First-principles data

compound, space group, theory, bulk modulus B [GPa]
KAl3(SO4)2(OH)6, R-3m, rVV10, 69